compound & symmetry & theory & remark & result \\
\hline
triclinic Na$_2$Se$_2$O$_7$ & P$\bar{1}$ & r2SCAN meta-GGA & - & maximum phonon frequency 999 cm^-1; highest longitudinal-optic mode frequency at the Brillouin zone centre 999 cm^-1; average phonon frequency 370 cm^-1; first-moment Debye temperature 709 K; largest phonon band gap 161 cm^-1; zero-point energy correction 68.8 meV per atom \\
tetragonal MnAg$_2$AsS$_4$ & I$\bar{4}$ & r2SCAN meta-GGA & has imaginary modes; may be too low, without LO-TO splitting & maximum phonon frequency 306 cm^-1 \\
hexagonal PtYAs & P6$_3$/mmc & r2SCAN meta-GGA & - & maximum phonon frequency 252 cm^-1; average phonon frequency 130 cm^-1; first-moment Debye temperature 250 K; largest phonon band gap 31 cm^-1; zero-point energy correction 24.3 meV per atom; specific isochoric heat capacity c$_v$ at T = 298 K 0.200 kJ/(kg K) \\
BaSn4(PO4)6 & R-3 & r2SCAN meta-GGA & - & maximum phonon frequency 1264 cm^-1; highest longitudinal-optic mode frequency at the Brillouin zone centre 1264 cm^-1; average phonon frequency 494 cm^-1; first-moment Debye temperature 947 K; largest phonon band gap 313 cm^-1; zero-point energy correction 91.8 meV per atom \\
Ba2Eu2Cu2Ti2O11 & P4/mmm & r2SCAN meta-GGA & has imaginary modes; may be too low, without LO-TO splitting & maximum phonon frequency 842 cm^-1 \\
tetragonal MnZn$_2$O$_4$ & P4$_3$22 & r2SCAN+U & - & maximum phonon frequency 694 cm^-1; average phonon frequency 366 cm^-1; first-moment Debye temperature 702 K; largest phonon band gap 0 cm^-1; zero-point energy correction 68.0 meV per atom; specific isochoric heat capacity c$_v$ at T = 298 K 0.530 kJ/(kg K) \\
orthorhombic ZnCd$_2$Te$_2$Se & Cmc2$_1$ & r2SCAN+rVV10 & - & maximum phonon frequency 223 cm^-1; highest longitudinal-optic mode frequency at the Brillouin zone centre 223 cm^-1; average phonon frequency 117 cm^-1; first-moment Debye temperature 225 K; largest phonon band gap 0 cm^-1; zero-point energy correction 21.8 meV per atom \\
rhombohedral VCu$_3$Te$_3$S & R3m & r2SCAN meta-GGA & - & maximum phonon frequency 429 cm^-1; highest longitudinal-optic mode frequency at the Brillouin zone centre 425 cm^-1; average phonon frequency 167 cm^-1; first-moment Debye temperature 321 K; largest phonon band gap 102 cm^-1; zero-point energy correction 31.1 meV per atom \\
tetragonal CrSrF$_4$ & I4/mcm & r2SCAN+U & - & maximum phonon frequency 565 cm^-1; highest longitudinal-optic mode frequency at the Brillouin zone centre 562 cm^-1; average phonon frequency 244 cm^-1; first-moment Debye temperature 469 K; largest phonon band gap 44 cm^-1; zero-point energy correction 45.4 meV per atom \\
FeSb2O6 & P42/mnm & r2SCAN+U & may be too low, without LO-TO splitting & maximum phonon frequency 777 cm^-1 \\
rhombohedral NdTlTe$_2$ & R$\bar{3}$m & r2SCAN+rVV10 & - & maximum phonon frequency 160 cm^-1; highest longitudinal-optic mode frequency at the Brillouin zone centre 160 cm^-1; average phonon frequency 81 cm^-1; first-moment Debye temperature 155 K; largest phonon band gap 0 cm^-1; zero-point energy correction 15.0 meV per atom \\
monoclinic WCa$_2$Na$_3$O$_6$ & C2/m & r2SCAN+U & - & maximum phonon frequency 708 cm^-1; average phonon frequency 311 cm^-1; first-moment Debye temperature 597 K; largest phonon band gap 16 cm^-1; zero-point energy correction 57.9 meV per atom; specific isochoric heat capacity c$_v$ at T = 298 K 0.569 kJ/(kg K) \\